Within r2SCAN+rVV10, CsNa2LiCl4 (space group Cmcm) is found to have a conduction-band effective mass of 0.44 m0.
ordered Mg0.5Hg0.5O (space group C2/c) was studied in r²SCAN, where its conduction-band effective mass equals 0.51 m0.
Cs4RbK3F8 (space group R-3m) was studied in r²SCAN, where its conduction-band effective mass equals 0.49 m0.
Within r2SCAN+U, cobalt(III) phosphate (CoPO4) (space group Pnma) is found to have a conduction-band effective mass of 15.00 m0.
Within r²SCAN, Pr2SnS5 (space group Pbam) is found to have a conduction-band effective mass of 0.21 m0.
Ca2PO3N (space group Pnma) was studied in r²SCAN, where its conduction-band effective mass equals 0.64 m0.
Rb4MnSbCl12 (space group P4/mmm) was studied in r2SCAN+U+rVV10, where its conduction-band effective mass equals 1.30 m0.
Ba2TaO3N (space group Cmcm) was studied in r²SCAN, where its conduction-band effective mass equals 0.33 m0.
tellurium (Te) (space group P63mc) was studied in r2SCAN+rVV10, where its conduction-band effective mass equals 0.10 m0. When Te (P3121) is measured, the electron mass is 0.08 m_e.
Within r2SCAN+rVV10, C11H13N5O6 (space group P-1) is found to have a conduction-band effective mass of 7.70 m0.
CeIn2GaI6 (space group R3) was studied in r2SCAN+U, where its conduction-band effective mass equals 36.00 m0.
Within r2SCAN+rVV10, BaTcO4I (space group C2/m) is found to have a conduction-band effective mass of 6.70 m0.
sodium hexafluorophosphate (NaPF6) (space group Fm-3m) was studied in r²SCAN, where its conduction-band effective mass equals 0.66 m0.
A-type holmium(III) oxide was studied in r²SCAN, where its conduction-band effective mass equals 0.82 m0.
Within r²SCAN, strontium lanthanum gallate (SrLaGaO4) (space group Cmcm) is found to have a conduction-band effective mass of 0.65 m0.
Within r2SCAN+rVV10, KS2F9 (space group P-1) is found to have a conduction-band effective mass of 31.00 m0.
Within r²SCAN, La2NpPuN6 (space group P21/c) is found to have a conduction-band effective mass of 6.50 m0.
C16H13NO3S (space group P-1) was studied in r2SCAN+rVV10, where its conduction-band effective mass equals 14.00 m0.
hexagonal gadolinium trihydride (space group P-3c1) was studied in r²SCAN, where its conduction-band effective mass equals 0.49 m0.
CsLiAc2S4 (space group Cmcm) was studied in r2SCAN+rVV10, where its conduction-band effective mass equals 0.65 m0.
Na4Sn3S8 (space group C2/c) was studied in r²SCAN, where its conduction-band effective mass equals 0.39 m0.
CuHgMnSnSe4 (space group I-4) was studied in r2SCAN+rVV10, where its conduction-band effective mass equals 0.82 m0.
Hg2ReO5 (space group P-1) was studied in r2SCAN+rVV10, where its conduction-band effective mass equals 0.52 m0.
Within r²SCAN, La2YAgS5 (space group Cmc21) is found to have a conduction-band effective mass of 0.75 m0.
Pb8Cd(BO3)6 (space group R-3) was studied in r²SCAN, where its conduction-band effective mass equals 2.30 m0.
SrAu2Br8 (space group I422) was studied in r2SCAN+rVV10, where its conduction-band effective mass equals 0.56 m0.
Within r²SCAN, Ba4CuRe2O12 (space group C2/m) is found to have a conduction-band effective mass of 10.00 m0.
SrCr2(SeO3)4 (space group P2/m) was studied in r2SCAN+U, where its conduction-band effective mass equals 8.60 m0.
Within r2SCAN+rVV10, TlNpBr5 (space group C2/c) is found to have a conduction-band effective mass of 17.00 m0.
Cs2GeOSeS (space group C2/m) was studied in r2SCAN+rVV10, where its conduction-band effective mass equals 0.46 m0.
Cs2Th(BO3)2 (space group R-3m) was studied in r²SCAN, where its conduction-band effective mass equals 0.87 m0.
Within r2SCAN+rVV10, (H3O)2GeF6·2H2O (space group P21/c) is found to have a conduction-band effective mass of 0.60 m0.